Q: What does PBEsol give for orthorhombic GeO₈Sn₃ [Pmmm] ((010) plane strained biaxially by +1%, remaining dimensions unchanged)?
A: The electron effective mass m* is 0.16 m_e.

Task: estimate the r²SCAN result for Cd4Se3Te [Cm].
Answer: electron effective mass m* 0.09 m_e

Task: estimate the PBEsol result for NaSb [P21/c].
Answer: electron effective mass m* 0.23 m_e

Q: What does LDA give for hcp Ar [P63/mmc]?
A: The electron effective mass m* is 0.50 m_e.
Experiment gives Ar (solid, Fm-3m) an electron mass of 0.45 m_e (from Wannier series of methyl iodide impurity, impurity absorption spectra).

Q: What does r2SCAN-L give for PbH3Br [Cmc21] (at 5 GPa)?
A: The electron effective mass m* is 0.30 m_e.

Q: What does optPBE-vdW give for triclinic C₆H₄ClN₃ [P1̄] (1 GPa) (remark: doubtful)?
A: The electron effective mass m* is 3.59 m_e.

Task: estimate the PBEsol result for Sr4SbPBr2 [P21/m] (remark: doubtful).
Answer: electron effective mass m* 0.39 m_e

Q: What does r2SCAN+D3(BJ)+SOC give for C6H8N2O2 [P21/c]?
A: The electron effective mass m* is 2.63 m_e.

Task: estimate the PBEsol result for rhombohedral Al₄O₁₂Ti₂Zr [R3̄] (+3% strain applied along the [112̄0] axis).
Answer: electron effective mass m* 2.42 m_e

Q: What does HSE06+D3(BJ) give for monoclinic AgF₆S₁₆Sb [C2/c] (1.5 GPa) (remark: doubtful)?
A: The electron effective mass m* is 1.53 m_e.

Q: What does r²SCAN give for tetragonal HgMgS₄Zn₂ [I4̄]?
A: The electron effective mass m* is 0.20 m_e.

Task: estimate the r2SCAN+D3(BJ) result for triclinic C₂₈H₂₆Sn₂ [P1̄] (remark: doubtful: two programs disagree under rVV10).
Answer: electron effective mass m* 2.35 m_e

Task: estimate the PBEsol result for hexagonal silicon dioxide [P6₂22].
Answer: electron effective mass m* 0.53 m_e
As measured, SiO2 (amorphous) has an electron mass of 0.5 m_e (film, tunnelling effective mass, thermally grown thin oxide, Fowler-Nordheim tunnelling).

Task: estimate the rev-vdW-DF2 result for Sb2Si3S9 [P63/m] (-1% biaxial strain in the (0001) plane).
Answer: electron effective mass m* 0.82 m_e

Q: What does PBEsol give for tetragonal BiCsSr [P4/nmm] (2 GPa)?
A: The electron effective mass m* is 0.17 m_e.

Task: estimate the r²SCAN result for tetragonal AlBaFO₄Sr₂ [I4/mcm] (-1.6% biaxial strain parallel to (110)).
Answer: electron effective mass m* 1.11 m_e